Simulation summary

Compound & Space group & Case & Functional & Remark & Surface energy γ [J/m2] \\
\hline
AuPd8Sn6(0001) surface & R-3 & slab thickness = 10.9 Å & HSE12s & doubtful: it includes the strain energy of another functional's geometry & 0.70 \\
Mg2Nb2O7(010) surface & C2/m & slab thickness = 4.4 Å & SevenNet-0 (machine-learned potential) & - & 0.77 \\
In3Mg4(001) surface & Immm & slab thickness = 11.1 Å & MACE-MPA-0 (machine-learned potential) & - & 0.62 \\
Si4C3Ge & Pmc21 & (110) surface, 8.6 Å film & PBEsol & - & 1.56 \\
BiIn2P(110) surface & I-42d & slab thickness = 8.9 Å & HSE06 & doubtful: it includes the strain energy of another functional's geometry & 0.41 \\
CaTe3Y2(11-20) surface & P-3m1 & slab thickness = 10.9 Å & PBEsol & - & 0.79 \\
Al5Ni2(001) surface & C2/c & slab thickness = 9.9 Å & r2SCAN & doubtful: it includes the strain energy of another functional's geometry & 1.72 \\
FeW3(110) surface & Fm-3m & slab thickness = 4.4 Å & rVV10 & doubtful: it includes the strain energy of another functional's geometry & 3.01 \\
CuHf3(110) surface & P4/mmm & slab thickness = 4.4 Å & PET-OMat-S (machine-learned potential) & - & 1.56 \\
AgAu2CoIn(11-20) surface & P3m1 & slab thickness = 4.3 Å & HISS & doubtful: it includes the strain energy of another functional's geometry & 0.77 \\
barium zirconate (BaZrO3) & R-3c & (11-20) facet, slab thickness = 5.9 Å & HSE06 & - & 1.00 \\
Ru3Ir & P-6m2 & (11-20) surface, 8.1 Å film & vdW-DF-cx & doubtful: it includes the strain energy of another functional's geometry & 4.20 \\
Ag3AuLa3(010) surface & Imm2 & slab thickness = 9.4 Å & r²SCAN+SOC & doubtful: it includes the strain energy of another functional's geometry & 0.99 \\
In2Ga2N3As & R3m & (11-20) surface, 7.1 Å film & r²SCAN+D3(BJ)-ATM & doubtful: it includes the strain energy of another functional's geometry & 0.96 \\
YPdAuIn & F-43m & (110) surface, 4.8 Å film & HSE06 & doubtful: it includes the strain energy of another functional's geometry & 0.97 \\
Ti2AgCu3 & P3m1 & (11-20) surface, 6.7 Å film & EAM (force field) & - & 1.54 \\
Ir8Pt(100) surface & I4/mmm & slab thickness = 4.1 Å & SevenNet-l3i5 (machine-learned potential) & - & 2.65 \\
ClLuO3Se(010) surface & Pnma & slab thickness = 10.2 Å & PBEsol & - & 0.43 \\
CaMg3Sr2(110) surface & P4/mmm & slab thickness = 5.7 Å & PBEsol & - & 0.54 \\
CdPb3S4(100) surface & Imm2 & slab thickness = 6.1 Å & SG4 & doubtful: it includes the strain energy of another functional's geometry & 0.57 \\
Ag2CdS3SiTe(010) surface & Cm & slab thickness = 3.9 Å & r2SCAN & - & 0.39 \\
gadolinium indate (GdInO3) & Pnma & (100) facet, slab thickness = 8.8 Å & HSE06 & doubtful: it includes the strain energy of another functional's geometry & 1.23 \\
O4TiV(010) surface & P21/m & slab thickness = 5.5 Å & PBEsol & - & 0.27 \\
Cs2I4Mg(100) surface & I4/mmm & slab thickness = 14.5 Å & MACE-MPA-0 (machine-learned potential) & - & 0.13 \\
Nb10Ta(001) surface & C2/m & slab thickness = 14.1 Å & r²SCAN+SOC & doubtful: it includes the strain energy of another functional's geometry & 2.44 \\
cadmium selenide (CdSe) & Pmmn & (100) facet, slab thickness = 6.5 Å & r2SCAN & - & 0.35 \\
Hf3NbCN2 & Imm2 & (010) surface, 6.8 Å film & r²SCAN+SOC & doubtful: it includes the strain energy of another functional's geometry & 1.58 \\
AgSScSe2Sr(110) surface & Cmcm & slab thickness = 3.8 Å & r²SCAN+D3(BJ)-ATM & - & 0.80 \\
B3Ir(11-20) surface & P-6m2 & slab thickness = 4.4 Å & LDA & doubtful: it includes the strain energy of another functional's geometry & 2.44 \\
Ga2HfNb2(100) surface & P4/mbm & slab thickness = 10.5 Å & HISS & doubtful: it includes the strain energy of another functional's geometry & 2.83 \\
Al2Co3Mg(110) surface & P4/mmm & slab thickness = 8.1 Å & PBEsol & - & 2.23 \\
CuIn(10-10) surface & P6/mmm & slab thickness = 10.7 Å & PET-OMAD-S (machine-learned potential) & - & 1.09 \\